Relaxed structures from a DFT study of a vacancy of C next to interstitial H in C (Fd-3m)

They can include metastable forms, forms that only their symmetry keeps from distorting, and reference structures, such as a clean host or a free molecule. Many lattices were held, and may come from another functional. Learned potentials proposed many of the starting structures, and made any amorphous part.

A supercell with the defect (215 C and 1 H atoms, charge -2, net moment 1 μB), relaxed in r2SCAN:
216
Lattice="0 0 10.6793 0 -10.6793 0 10.6793 0 0" pbc="T T T"
C 0.447 -10.237 0.443
C 7.564 -10.235 0.444
C 2.226 -8.455 0.444
C 5.784 -8.455 0.444
C 9.345 -8.455 0.444
C 0.446 -6.674 0.444
C 4.005 -6.673 0.443
C 7.564 -6.674 0.443
C 5.782 -4.892 0.442
C 9.345 -4.894 0.444
C 4.004 -3.114 0.446
C 7.563 -3.115 0.443
C 2.225 -1.335 0.448
C 9.345 -1.336 0.444
C 3.999 -10.224 0.459
C 2.231 -4.903 0.457
C 0.435 -3.109 0.459
C 5.793 -1.341 0.457
C 3.117 -9.338 1.342
C 6.674 -9.345 1.334
C 10.235 -9.345 1.333
C 1.335 -7.564 1.334
C 4.895 -7.564 1.334
C 8.454 -7.564 1.334
C 3.114 -5.79 1.341
C 6.673 -5.784 1.333
C 10.235 -5.784 1.334
C 1.334 -4.005 1.339
C 4.893 -4.003 1.334
C 8.454 -4.005 1.334
C 3.115 -2.225 1.335
C 6.68 -2.224 1.341
C 10.228 -2.227 1.342
C 1.337 -0.447 1.335
C 4.895 -0.444 1.339
C 8.454 -0.445 1.334
C 2.225 -10.233 2.226
C 5.785 -10.235 2.226
C 9.344 -10.235 2.223
C 0.445 -8.454 2.223
C 4.004 -8.452 2.227
C 7.564 -8.455 2.224
C 2.227 -6.678 2.227
C 5.785 -6.675 2.223
C 9.345 -6.674 2.224
C 0.446 -4.895 2.226
C 4.006 -4.896 2.226
C 7.565 -4.895 2.223
C 2.225 -3.115 2.226
C 5.786 -3.116 2.226
C 9.342 -3.114 2.227
C 0.443 -1.335 2.226
C 4.005 -1.335 2.226
C 7.568 -1.337 2.227
C 1.334 -9.342 3.114
C 4.895 -9.345 3.116
C 8.454 -9.345 3.115
C 3.116 -7.565 3.114
C 6.674 -7.565 3.115
C 10.235 -7.564 3.115
C 1.336 -5.784 3.116
C 4.896 -5.786 3.114
C 8.455 -5.784 3.115
C 3.116 -4.005 3.116
C 6.676 -4.006 3.114
C 10.234 -4.005 3.116
C 1.335 -2.224 3.115
C 4.895 -2.226 3.116
C 8.455 -2.226 3.114
C 3.114 -0.445 3.115
C 6.674 -0.446 3.116
C 10.232 -0.444 3.114
C 0.443 -10.232 4.002
C 4.005 -10.235 4.005
C 7.563 -10.236 4.006
C 2.226 -8.451 4.002
C 5.784 -8.456 4.006
C 9.344 -8.454 4.004
C 0.446 -6.673 4.006
C 4.004 -6.68 4.001
C 7.565 -6.675 4.005
C 2.227 -4.896 4.005
C 5.786 -4.896 4.003
C 9.346 -4.894 4.006
C 0.445 -3.115 4.005
C 4.006 -3.116 4.005
C 7.57 -3.114 4.001
C 2.224 -1.334 4.004
C 5.786 -1.337 4.005
C 9.341 -1.336 4.002
C 3.112 -9.338 4.888
C 6.672 -9.347 4.897
C 10.233 -9.343 4.895
C 1.335 -7.562 4.896
C 4.895 -7.567 4.895
C 8.454 -7.564 4.895
C 3.12 -5.792 4.887
C 6.675 -5.785 4.895
C 10.237 -5.783 4.897
C 1.34 -4.002 4.898
C 4.897 -4.007 4.891
C 8.457 -4.005 4.895
C 3.115 -2.225 4.897
C 6.682 -2.23 4.887
C 10.228 -2.222 4.888
C 4.892 -0.45 4.898
C 1.331 -0.441 4.888
C 8.452 -0.445 4.896
C 2.226 -10.221 5.77
C 5.781 -10.239 5.788
C 9.342 -10.234 5.784
C 0.444 -8.452 5.784
C 4.004 -8.456 5.786
C 7.563 -8.456 5.785
C 2.227 -6.673 5.785
C 5.785 -6.677 5.785
C 9.346 -6.673 5.785
C 0.45 -4.891 5.788
C 4 -4.907 5.77
C 7.567 -4.895 5.785
C 2.23 -3.111 5.788
C 5.797 -3.11 5.77
C 9.346 -3.114 5.786
C 0.432 -1.336 5.77
C 4.001 -1.341 5.788
C 7.562 -1.337 5.785
C 4.89 -9.351 6.679
C 1.333 -9.34 6.672
C 8.452 -9.345 6.675
C 3.115 -7.563 6.676
C 6.674 -7.567 6.675
C 10.235 -7.562 6.675
C 1.342 -5.776 6.68
C 4.896 -5.786 6.673
C 8.457 -5.784 6.675
C 3.143 -3.996 6.678
C 6.676 -4.006 6.673
C 10.241 -4 6.679
C 4.886 -2.253 6.678
C 1.323 -2.208 6.656
C 8.453 -2.225 6.676
C 6.666 -0.452 6.68
C 3.098 -0.433 6.656
C 10.23 -0.443 6.672
C 4.065 -3.175 7.498
C 2.171 -1.281 7.497
C 0.437 -10.226 7.566
C 3.994 -10.246 7.566
C 7.561 -10.237 7.565
C 2.225 -8.454 7.565
C 5.783 -8.457 7.565
C 9.343 -8.453 7.565
C 0.448 -6.671 7.565
C 4.005 -6.672 7.565
C 7.569 -6.679 7.566
C 2.237 -4.879 7.567
C 5.795 -4.905 7.569
C 9.347 -4.893 7.565
C 0.456 -3.105 7.566
C 7.562 -3.115 7.565
C 5.769 -1.347 7.567
C 9.344 -1.335 7.565
H 2.845 -1.955 8.037
C 6.681 -5.791 8.45
C 4.884 -3.994 8.428
C 1.331 -0.441 8.439
C 3.113 -9.35 8.455
C 6.674 -9.345 8.457
C 10.23 -9.34 8.452
C 1.336 -7.563 8.455
C 4.893 -7.564 8.454
C 8.456 -7.566 8.454
C 3.116 -5.775 8.455
C 10.235 -5.784 8.457
C 1.359 -3.98 8.468
C 8.454 -4.003 8.454
C 6.665 -2.226 8.455
C 10.24 -2.223 8.455
C 4.87 -0.469 8.468
C 8.453 -0.446 8.455
C 2.228 -10.244 9.341
C 5.784 -10.234 9.341
C 9.345 -10.235 9.344
C 0.446 -8.455 9.344
C 4.004 -8.456 9.344
C 7.565 -8.454 9.343
C 2.227 -6.671 9.343
C 5.785 -6.674 9.343
C 9.344 -6.675 9.343
C 0.445 -4.894 9.341
C 4.002 -4.881 9.338
C 7.564 -4.895 9.343
C 5.771 -3.112 9.338
C 9.346 -3.114 9.344
C 0.454 -1.338 9.341
C 7.561 -1.337 9.343
C 2.178 -3.161 9.436
C 4.051 -1.287 9.436
C 1.339 -9.349 10.231
C 4.892 -9.345 10.236
C 8.454 -9.345 10.234
C 3.115 -7.564 10.233
C 6.674 -7.564 10.233
C 10.235 -7.564 10.234
C 1.337 -5.782 10.235
C 4.891 -5.778 10.229
C 8.454 -5.784 10.233
C 3.105 -3.996 10.237
C 6.668 -4.001 10.229
C 10.235 -4.002 10.236
C 1.342 -2.237 10.239
C 4.886 -2.215 10.237
C 8.454 -2.225 10.233
C 3.127 -0.452 10.239
C 6.672 -0.447 10.235
C 10.239 -0.449 10.231

A supercell with the defect (95 C and 1 H atoms, charge -2, net moment 1 μB), relaxed in r2SCAN:
96
Lattice="-7.1196 3.5598 3.5598 -7.1196 -5.3397 1.7799 0 1.7799 8.8994" pbc="T T T"
C -2.223 -0.46 1.343
C -3.992 -2.206 1.354
C -4.895 -3.104 2.232
C -3.032 -1.389 2.175
C -1.338 0.439 2.223
C -4.958 0.492 2.178
H -4.436 -0.192 2.87
C -7.57 -4.017 3.118
C -5.782 -2.222 3.137
C -7.561 -0.444 3.112
C -5.796 1.348 3.1
C -2.215 1.331 3.129
C -10.236 -3.123 4.009
C -6.688 -3.127 3.997
C -8.454 -1.335 4.004
C -6.668 0.44 3.999
C -3.024 0.499 4.046
C -8.442 2.228 3.995
C -4.89 2.216 3.996
C -4.954 -1.395 4.051
C -11.119 -2.228 4.893
C -7.554 -2.218 4.897
C -4.027 -2.211 4.875
C -5.771 -0.468 4.88
C -9.339 -0.445 4.894
C -2.221 -0.429 4.88
C -7.555 1.33 4.889
C -3.982 1.316 4.87
C -5.775 3.111 4.89
C -8.44 -3.099 5.779
C -13.792 -1.335 5.783
C -10.235 -1.333 5.784
C -6.679 -1.328 5.793
C -3.121 -1.329 5.767
C -8.442 0.435 5.789
C -4.888 0.436 5.766
C -1.324 0.442 5.791
C -6.67 2.222 5.781
C -3.119 2.231 5.787
C -7.557 -4.001 6.673
C -9.34 -2.222 6.675
C -5.779 -2.224 6.672
C -7.56 -0.452 6.679
C -11.121 -0.438 6.672
C -3.999 -0.444 6.663
C -9.342 1.342 6.661
C -5.774 1.33 6.664
C -2.222 1.337 6.673
C -7.562 3.112 6.67
C -6.671 -3.111 7.565
C -12.013 -1.334 7.562
C -8.461 -1.33 7.571
C -4.892 -1.334 7.562
C -6.672 0.444 7.562
C -3.115 0.446 7.563
C -10.241 0.457 7.559
C -8.458 2.225 7.558
C -4.894 2.223 7.562
C -6.673 4.004 7.561
C -7.569 1.339 8.443
C -0.44 1.341 8.446
C -5.784 3.114 8.45
C -11.12 -2.221 8.455
C -7.563 -2.222 8.455
C -12.902 -0.446 8.451
C -9.35 -0.439 8.453
C -5.776 -0.442 8.456
C -4.002 1.335 8.457
C -8.459 -3.11 9.347
C -10.24 -1.331 9.348
C -6.674 -1.332 9.347
C -12.006 0.438 9.349
C -8.459 0.447 9.341
C -6.688 2.222 9.332
C -4.894 0.453 9.353
C -3.12 2.219 9.354
C -9.348 -2.225 10.238
C -5.776 -2.22 10.237
C -11.128 -0.447 10.235
C -7.563 -0.442 10.236
C -9.347 1.34 10.224
C -5.8 1.35 10.222
C -7.559 3.121 10.234
C -4.016 3.112 10.237
C -12.009 -1.333 11.121
C -8.458 -1.338 11.126
C -10.235 0.443 11.121
C -6.674 0.447 11.127
C -8.456 2.226 11.12
C -6.68 4.018 11.126
C -12.899 -0.442 12.012
C -9.344 -0.448 12.016
C -11.118 1.334 12.01
C -9.34 3.116 12.011
C -12.012 0.446 12.904
C -10.237 2.223 12.9

A supercell with the defect (215 C and 1 H atoms, charge -2, net moment 1 μB), relaxed in PBEsol:
216
Lattice="0 0 10.6793 0 -10.6793 0 10.6793 0 0" pbc="T T T"
C 0.447 -10.237 0.443
C 7.564 -10.235 0.444
C 2.226 -8.455 0.444
C 5.784 -8.455 0.444
C 9.345 -8.455 0.444
C 0.446 -6.674 0.444
C 4.005 -6.674 0.444
C 7.564 -6.674 0.443
C 5.783 -4.893 0.442
C 9.345 -4.894 0.444
C 4.004 -3.114 0.446
C 7.563 -3.115 0.444
C 2.225 -1.335 0.447
C 9.345 -1.336 0.444
C 3.999 -10.224 0.458
C 2.231 -4.903 0.457
C 0.435 -3.109 0.458
C 5.793 -1.341 0.457
C 3.116 -9.338 1.342
C 6.673 -9.345 1.334
C 10.235 -9.345 1.333
C 1.335 -7.564 1.334
C 4.894 -7.564 1.334
C 8.454 -7.564 1.334
C 3.114 -5.79 1.341
C 6.673 -5.784 1.333
C 10.235 -5.783 1.334
C 1.334 -4.005 1.338
C 4.893 -4.003 1.335
C 8.454 -4.005 1.334
C 3.115 -2.225 1.335
C 6.68 -2.224 1.341
C 10.228 -2.227 1.342
C 1.337 -0.447 1.335
C 4.894 -0.445 1.338
C 8.454 -0.445 1.334
C 2.224 -10.232 2.226
C 5.784 -10.235 2.226
C 9.344 -10.234 2.223
C 0.445 -8.454 2.223
C 4.004 -8.452 2.227
C 7.564 -8.455 2.224
C 2.226 -6.678 2.227
C 5.785 -6.675 2.223
C 9.345 -6.674 2.224
C 0.445 -4.895 2.226
C 4.006 -4.896 2.226
C 7.564 -4.895 2.223
C 2.225 -3.115 2.226
C 5.786 -3.116 2.226
C 9.342 -3.114 2.227
C 0.443 -1.335 2.226
C 4.004 -1.335 2.226
C 7.568 -1.336 2.227
C 1.334 -9.342 3.114
C 4.895 -9.344 3.115
C 8.453 -9.345 3.115
C 3.116 -7.565 3.114
C 6.674 -7.565 3.115
C 10.234 -7.564 3.115
C 1.335 -5.784 3.115
C 4.895 -5.786 3.114
C 8.455 -5.784 3.115
C 3.115 -4.004 3.116
C 6.676 -4.005 3.114
C 10.234 -4.005 3.115
C 1.334 -2.224 3.115
C 4.894 -2.225 3.116
C 8.455 -2.226 3.114
C 3.114 -0.445 3.115
C 6.674 -0.445 3.115
C 10.232 -0.444 3.114
C 0.443 -10.232 4.002
C 4.005 -10.234 4.005
C 7.563 -10.235 4.006
C 2.226 -8.451 4.002
C 5.784 -8.456 4.006
C 9.344 -8.454 4.004
C 0.446 -6.673 4.006
C 4.004 -6.68 4.001
C 7.564 -6.674 4.005
C 2.227 -4.896 4.005
C 5.785 -4.895 4.003
C 9.346 -4.894 4.006
C 0.445 -3.115 4.005
C 4.005 -3.115 4.005
C 7.57 -3.114 4.001
C 2.224 -1.334 4.004
C 5.786 -1.337 4.005
C 9.34 -1.336 4.002
C 3.112 -9.338 4.888
C 6.672 -9.347 4.897
C 10.233 -9.343 4.895
C 1.335 -7.562 4.896
C 4.895 -7.566 4.895
C 8.454 -7.564 4.895
C 3.119 -5.792 4.887
C 6.675 -5.785 4.895
C 10.237 -5.782 4.897
C 1.34 -4.002 4.897
C 4.896 -4.006 4.892
C 8.456 -4.005 4.895
C 3.114 -2.224 4.897
C 6.682 -2.229 4.887
C 10.227 -2.223 4.888
C 4.892 -0.45 4.897
C 1.331 -0.441 4.889
C 8.452 -0.445 4.896
C 2.226 -10.221 5.77
C 5.781 -10.239 5.788
C 9.342 -10.234 5.784
C 0.444 -8.452 5.784
C 4.004 -8.455 5.786
C 7.563 -8.456 5.785
C 2.227 -6.673 5.785
C 5.784 -6.676 5.785
C 9.346 -6.673 5.785
C 0.45 -4.891 5.788
C 4 -4.906 5.771
C 7.566 -4.895 5.785
C 2.23 -3.111 5.788
C 5.796 -3.11 5.771
C 9.345 -3.114 5.786
C 0.432 -1.336 5.77
C 4.001 -1.34 5.788
C 7.562 -1.337 5.785
C 4.89 -9.35 6.679
C 1.333 -9.341 6.672
C 8.452 -9.345 6.675
C 3.115 -7.563 6.676
C 6.674 -7.566 6.675
C 10.235 -7.562 6.675
C 1.342 -5.776 6.68
C 4.895 -5.785 6.673
C 8.456 -5.784 6.675
C 3.14 -3.997 6.677
C 6.675 -4.005 6.673
C 10.24 -4 6.679
C 4.887 -2.25 6.677
C 1.323 -2.208 6.656
C 8.453 -2.225 6.676
C 6.666 -0.452 6.68
C 3.098 -0.433 6.656
C 10.23 -0.443 6.672
C 4.064 -3.174 7.5
C 2.173 -1.283 7.498
C 0.437 -10.227 7.566
C 3.995 -10.245 7.566
C 7.561 -10.237 7.565
C 2.225 -8.455 7.565
C 5.783 -8.457 7.565
C 9.343 -8.453 7.565
C 0.447 -6.671 7.565
C 4.005 -6.672 7.565
C 7.569 -6.679 7.566
C 2.236 -4.88 7.567
C 5.794 -4.904 7.57
C 9.347 -4.893 7.565
C 0.456 -3.105 7.566
C 7.562 -3.115 7.565
C 5.77 -1.346 7.567
C 9.345 -1.335 7.565
H 2.871 -1.979 8.035
C 4.884 -3.994 8.43
C 1.333 -0.443 8.44
C 3.113 -9.35 8.455
C 6.674 -9.344 8.456
C 10.23 -9.341 8.452
C 1.336 -7.563 8.455
C 4.893 -7.564 8.454
C 8.456 -7.566 8.454
C 3.116 -5.775 8.455
C 6.681 -5.791 8.45
C 10.234 -5.784 8.456
C 1.359 -3.98 8.467
C 8.454 -4.003 8.454
C 6.665 -2.226 8.455
C 10.24 -2.223 8.455
C 4.87 -0.469 8.467
C 8.453 -0.446 8.455
C 2.228 -10.244 9.341
C 5.784 -10.234 9.341
C 9.345 -10.235 9.344
C 0.446 -8.455 9.344
C 4.004 -8.456 9.343
C 7.565 -8.454 9.343
C 2.227 -6.671 9.343
C 5.785 -6.674 9.343
C 9.344 -6.675 9.343
C 0.445 -4.894 9.341
C 4.002 -4.882 9.339
C 7.564 -4.895 9.343
C 5.772 -3.112 9.339
C 9.346 -3.114 9.343
C 0.455 -1.338 9.341
C 7.561 -1.337 9.343
C 2.177 -3.162 9.435
C 4.052 -1.287 9.435
C 1.339 -9.349 10.231
C 4.892 -9.345 10.235
C 8.454 -9.345 10.234
C 3.115 -7.564 10.233
C 6.673 -7.564 10.233
C 10.235 -7.564 10.234
C 1.337 -5.782 10.235
C 4.891 -5.778 10.229
C 8.454 -5.784 10.233
C 3.106 -3.996 10.237
C 6.668 -4.001 10.229
C 10.235 -4.002 10.235
C 1.342 -2.236 10.239
C 4.886 -2.216 10.237
C 8.454 -2.225 10.233
C 3.125 -0.452 10.239
C 6.672 -0.447 10.235
C 10.239 -0.449 10.231

A supercell with the defect (215 C and 1 H atoms, charge -2, net moment 1 μB), relaxed in RPBE:
216
Lattice="0 0 10.6793 0 -10.6793 0 10.6793 0 0" pbc="T T T"
C 0.447 -10.237 0.443
C 7.564 -10.236 0.444
C 2.226 -8.455 0.444
C 5.784 -8.455 0.444
C 9.345 -8.455 0.444
C 0.446 -6.674 0.444
C 4.005 -6.673 0.443
C 7.564 -6.674 0.443
C 5.783 -4.893 0.442
C 9.345 -4.894 0.444
C 4.004 -3.115 0.446
C 7.563 -3.115 0.443
C 2.225 -1.335 0.447
C 9.345 -1.336 0.444
C 3.999 -10.225 0.458
C 2.231 -4.902 0.456
C 0.435 -3.109 0.458
C 5.792 -1.341 0.456
C 3.116 -9.338 1.341
C 6.673 -9.345 1.334
C 10.235 -9.345 1.333
C 1.335 -7.564 1.334
C 4.894 -7.564 1.334
C 8.454 -7.564 1.334
C 3.114 -5.79 1.341
C 6.674 -5.784 1.333
C 10.235 -5.784 1.334
C 1.335 -4.005 1.338
C 4.893 -4.003 1.335
C 8.454 -4.005 1.334
C 3.115 -2.225 1.335
C 6.68 -2.224 1.341
C 10.228 -2.227 1.341
C 1.337 -0.447 1.335
C 4.894 -0.445 1.338
C 8.454 -0.445 1.334
C 2.224 -10.233 2.226
C 5.784 -10.235 2.226
C 9.344 -10.235 2.223
C 0.445 -8.454 2.223
C 4.004 -8.452 2.227
C 7.564 -8.455 2.224
C 2.226 -6.678 2.227
C 5.785 -6.675 2.223
C 9.345 -6.674 2.224
C 0.446 -4.895 2.226
C 4.006 -4.896 2.226
C 7.565 -4.895 2.223
C 2.225 -3.115 2.226
C 5.786 -3.116 2.226
C 9.342 -3.114 2.227
C 0.443 -1.335 2.226
C 4.004 -1.335 2.226
C 7.567 -1.337 2.227
C 1.334 -9.342 3.114
C 4.895 -9.345 3.115
C 8.453 -9.345 3.115
C 3.116 -7.565 3.114
C 6.674 -7.565 3.115
C 10.235 -7.564 3.115
C 1.336 -5.784 3.115
C 4.895 -5.786 3.114
C 8.455 -5.784 3.115
C 3.115 -4.004 3.116
C 6.676 -4.006 3.114
C 10.234 -4.005 3.115
C 1.335 -2.224 3.115
C 4.894 -2.226 3.116
C 8.455 -2.226 3.114
C 3.114 -0.445 3.115
C 6.674 -0.446 3.115
C 10.232 -0.444 3.114
C 0.443 -10.232 4.002
C 4.005 -10.235 4.005
C 7.563 -10.235 4.006
C 2.226 -8.451 4.002
C 5.784 -8.456 4.006
C 9.344 -8.454 4.004
C 0.446 -6.673 4.006
C 4.004 -6.68 4.001
C 7.564 -6.675 4.005
C 2.227 -4.896 4.005
C 5.785 -4.895 4.003
C 9.346 -4.894 4.006
C 0.445 -3.115 4.005
C 4.005 -3.115 4.005
C 7.57 -3.114 4.001
C 2.224 -1.334 4.004
C 5.786 -1.337 4.005
C 9.341 -1.336 4.002
C 3.113 -9.338 4.888
C 6.672 -9.347 4.897
C 10.233 -9.343 4.895
C 1.335 -7.562 4.896
C 4.895 -7.566 4.895
C 8.454 -7.564 4.895
C 3.12 -5.792 4.887
C 6.675 -5.785 4.895
C 10.237 -5.782 4.897
C 1.34 -4.002 4.898
C 4.897 -4.007 4.892
C 8.456 -4.005 4.895
C 3.114 -2.225 4.897
C 6.682 -2.23 4.887
C 10.228 -2.223 4.888
C 4.892 -0.45 4.898
C 1.331 -0.441 4.889
C 8.452 -0.445 4.896
C 2.226 -10.222 5.77
C 5.781 -10.239 5.788
C 9.342 -10.234 5.784
C 0.444 -8.452 5.784
C 4.004 -8.456 5.786
C 7.563 -8.456 5.785
C 2.227 -6.672 5.785
C 5.785 -6.676 5.785
C 9.346 -6.673 5.785
C 0.45 -4.891 5.788
C 4 -4.906 5.771
C 7.566 -4.895 5.785
C 2.23 -3.111 5.788
C 5.796 -3.11 5.771
C 9.345 -3.114 5.786
C 0.433 -1.336 5.77
C 4.001 -1.34 5.788
C 7.562 -1.337 5.785
C 4.89 -9.351 6.679
C 1.333 -9.34 6.672
C 8.452 -9.345 6.675
C 3.115 -7.563 6.676
C 6.674 -7.567 6.675
C 10.235 -7.562 6.675
C 1.342 -5.776 6.68
C 4.896 -5.785 6.673
C 8.456 -5.784 6.675
C 3.141 -3.996 6.679
C 6.675 -4.006 6.673
C 10.241 -4 6.679
C 4.886 -2.251 6.679
C 1.323 -2.209 6.657
C 8.453 -2.225 6.676
C 6.666 -0.452 6.68
C 3.099 -0.434 6.657
C 10.23 -0.443 6.672
C 4.062 -3.172 7.503
C 2.173 -1.283 7.5
C 0.437 -10.227 7.566
C 3.995 -10.246 7.566
C 7.561 -10.237 7.565
C 2.225 -8.455 7.565
C 5.783 -8.457 7.565
C 9.343 -8.453 7.565
C 0.448 -6.671 7.565
C 4.005 -6.672 7.565
C 7.569 -6.679 7.566
C 2.236 -4.879 7.567
C 5.794 -4.904 7.57
C 9.347 -4.893 7.565
C 0.456 -3.105 7.566
C 7.562 -3.115 7.565
C 5.769 -1.346 7.567
C 9.345 -1.335 7.565
H 2.854 -1.965 8.041
C 4.883 -3.994 8.43
C 1.332 -0.442 8.44
C 3.113 -9.35 8.454
C 6.674 -9.345 8.456
C 10.23 -9.341 8.452
C 1.336 -7.563 8.455
C 4.893 -7.564 8.454
C 8.456 -7.566 8.454
C 3.116 -5.775 8.455
C 6.681 -5.791 8.45
C 10.235 -5.784 8.456
C 1.359 -3.98 8.467
C 8.454 -4.003 8.454
C 6.665 -2.226 8.455
C 10.24 -2.223 8.454
C 4.87 -0.469 8.467
C 8.453 -0.446 8.455
C 2.228 -10.244 9.341
C 5.783 -10.235 9.341
C 9.345 -10.236 9.344
C 0.446 -8.455 9.344
C 4.004 -8.456 9.343
C 7.565 -8.454 9.343
C 2.227 -6.671 9.343
C 5.785 -6.674 9.343
C 9.344 -6.675 9.343
C 0.445 -4.893 9.341
C 4.002 -4.882 9.338
C 7.564 -4.895 9.343
C 5.771 -3.113 9.338
C 9.346 -3.114 9.343
C 0.455 -1.338 9.341
C 7.561 -1.337 9.343
C 2.181 -3.159 9.432
C 4.049 -1.29 9.432
C 1.339 -9.349 10.231
C 4.892 -9.346 10.235
C 8.454 -9.345 10.234
C 3.115 -7.564 10.233
C 6.673 -7.564 10.233
C 10.235 -7.564 10.234
C 1.337 -5.782 10.235
C 4.891 -5.778 10.229
C 8.454 -5.784 10.233
C 3.106 -3.995 10.236
C 6.668 -4.001 10.229
C 10.236 -4.002 10.235
C 1.343 -2.236 10.238
C 4.885 -2.216 10.236
C 8.454 -2.225 10.233
C 3.125 -0.453 10.238
C 6.672 -0.447 10.235
C 10.239 -0.449 10.231
